Computed values

- monoclinic TaAs₂(100) contact on SiC(110) (F4̄3m): r2SCAN+rVV10 with HSE06 band edges (remark: this method failed a lab check: a barrier's change between two metals on one substrate) electron barrier 0.64 eV, hole barrier 1.58 eV
- Si(110) with a Ru₂Si overlayer, with interfacial P: r2SCAN with HSE06 band edges (remark: this method failed its lab check) electron barrier 0.49 eV, hole barrier 0.63 eV
- AlP(001) with a Co overlayer: r2SCAN with HSE06 band edges (remark: this method failed a lab check: a barrier's change between two contacts on one III–V crystal; this method failed a lab check: a barrier's change between two nitrides or other such compounds on Si or Ge) electron barrier 0.71 eV, hole barrier 1.55 eV
- Ga₂AsP(001) with a NbPtSi overlayer: r2SCAN with HSE06 band edges (remark: this method failed its lab check) electron barrier 1.22 eV, hole barrier 0.59 eV
- tetragonal TiAlN₂(001) [rock salt (100)] contact on half-Heusler HoNiSb(100): r2SCAN+rVV10 with HSE06 band edges (remark: this method failed a lab check: a barrier's change between two metals on one substrate; 4f levels left out) electron barrier 0.17 eV, hole barrier 0.25 eV
- single-layer HfS₂ in contact with Ag(110): r2SCAN+rVV10 with HSE06 band edges (remark: this method failed a lab check: a barrier's change between two contacts, against spectra) electron barrier 0.244 eV, hole barrier 1.809 eV
- cubic CoSi(110) contact on cubic CsAu(110): r2SCAN+rVV10 with HSE06 band edges (remark: this method failed a lab check: a barrier's change between two metals on one substrate) electron barrier 0.55 eV, hole barrier 0.52 eV
- Si(110) with a HfSi₂ overlayer, with interfacial Se: r2SCAN with HSE06 band edges (remark: this method failed its lab check) electron barrier 0.33 eV, hole barrier 0.79 eV
- TiSi(111)/Si(001), F interstitial at the interface, 1.12×10¹⁴ per cm²: HSE06 hybrid DFT (remark: another sort of site lies lower; a nearly equal site gives another shift; an idealized interface; the same calculation in r2SCAN failed its lab check) electron barrier 0.45 eV, hole barrier 0.70 eV
- F-terminated diamond(001) with a Sc overlayer: r2SCAN with HSE06 band edges (remark: this method failed its lab check) electron barrier 0.51 eV, hole barrier 4.78 eV
- hexagonal Ti(101̄0) contact on chalcopyrite AgAlTe₂(110): r2SCAN+rVV10 with HSE06 band edges (remark: this method failed a lab check: a barrier's change between two metals on one substrate) electron barrier 0.93 eV, hole barrier 1.03 eV
- monoclinic Nb₂Se(100) contact on cubic CuI(110): r2SCAN+rVV10 with HSE06 band edges (remark: this method failed a lab check: a barrier's change between two metals on one substrate) electron barrier 1.78 eV, hole barrier 0.78 eV
- interface between Ni(001) and α-silicon nitride-structured Si₃N₄(0001): r2SCAN+rVV10 with HSE06 band edges electron barrier 3.86 eV
- Ca on AlP(001): r2SCAN with HSE06 band edges (remark: this method failed a lab check: a barrier's change between two contacts on one III–V crystal; this method failed a lab check: a barrier's change between two nitrides or other such compounds on Si or Ge) electron barrier 0.03 eV, hole barrier 2.22 eV
- TiC(111)/4H-SiC(0001̄) interface with interstitial hydrogen, 3.05×10¹⁴ per cm²: HSE06 hybrid DFT (remark: the cell has a built-in field; a lone dopant may differ; an idealized interface; the same calculation in r2SCAN failed its lab check on Si and Ge) electron barrier 0.51 eV, hole barrier 2.63 eV
- a-Sr₀.₈Ge₀.₂O₁.₂/4H-SiC: r2SCAN with hybrid band edges (remark: a learned potential made the glass; this method failed a lab check: barrier for electrons) electron barrier -0.154 eV
- Sc5Si3 on 6H-SiC(0001): r2SCAN with HSE06 band edges (remark: this method failed its lab check) electron barrier 1.07 eV, hole barrier 1.84 eV
- GaN(0001) with an YGa₂ overlayer: r2SCAN with HSE06 band edges (remark: this method failed its lab check) electron barrier 1.08 eV, hole barrier 2.07 eV
- hexagonal AlB₂(0001) contact on 6H SiC(101̄0): r2SCAN+rVV10 with HSE06 band edges (remark: this method failed a lab check: a barrier's change between two metals on one substrate) electron barrier 1.09 eV, hole barrier 1.83 eV
- α-Ga(001) contact on trigonal MgBr₂(0001): r2SCAN+rVV10 with HSE06 band edges (remark: this method failed a lab check: a barrier's change between two metals on one substrate) electron barrier 1.56 eV, hole barrier 3.90 eV
- cubic ZrB₁₂(111) contact on triclinic CaGe₂O₅(010): r2SCAN+rVV10 with HSE06 band edges (remark: this method failed a lab check: a barrier's change between two metals on one substrate) electron barrier 0.82 eV, hole barrier 3.85 eV
- Mo3Si on Si(001), with segregated Al: r2SCAN with HSE06 band edges (remark: this method failed its lab check) electron barrier 0.60 eV, hole barrier 0.52 eV
- orthorhombic CoB(001) contact on tetragonal LuVO₄(110): r2SCAN+rVV10 with HSE06 band edges (remark: this method failed a lab check: a barrier's change between two metals on one substrate) electron barrier 0.47 eV, hole barrier 3.95 eV
- tetragonal TiAlN₂(001) [rock salt (100)] contact on orthorhombic SrSi₆N₈(100): r2SCAN+rVV10 with HSE06 band edges (remark: this method failed a lab check: a barrier's change between two metals on one substrate) electron barrier 1.80 eV, hole barrier 2.64 eV
- O-terminated diamond(001) with a BaSi overlayer: r2SCAN with HSE06 band edges (remark: this method failed its lab check) electron barrier 3.74 eV, hole barrier 1.56 eV
- cubic HfN(100) contact on cubic PtP₂(110): r2SCAN+rVV10 with HSE06 band edges (remark: this method failed a lab check: a barrier's change between two metals on one substrate) electron barrier 1.18 eV, hole barrier 0.58 eV
- LaCu2 on Ga2AsSb(110): r2SCAN with HSE06 band edges (remark: this method failed its lab check) electron barrier 0.11 eV, hole barrier 0.30 eV
- Ga₂AsP(110) with a Hf₃Si₂ overlayer: r2SCAN with HSE06 band edges (remark: this method failed a lab check: a barrier's change between two contacts on one III–V crystal; this method failed a lab check: a barrier's change between two nitrides or other such compounds on Si or Ge) electron barrier 0.91 eV, hole barrier 0.90 eV
- a-Hf₂Y₂O₇/InGaAs₂: r2SCAN with hybrid band edges (remark: a learned potential made the glass; this method failed its lab check) electron barrier 2.88 eV, hole barrier 2.784 eV
- amorphous Y0.7P0.3O1.8 on GaN: r2SCAN with hybrid band edges (remark: a learned potential made the glass; this method failed a lab check: barrier for electrons) electron barrier 2.725 eV
- I4/mcm Mo5Si3(110) on P63mc BeO(11-20): r2SCAN+rVV10 with HSE06 band edges (remark: this method failed a lab check: a barrier's change between two metals on one substrate) electron barrier 4.56 eV, hole barrier 5.04 eV
- interface between Cu₃Au(111) and polar orthorhombic hafnia-structured ZrO₂(210): r2SCAN+rVV10 with HSE06 band edges electron barrier 2.19 eV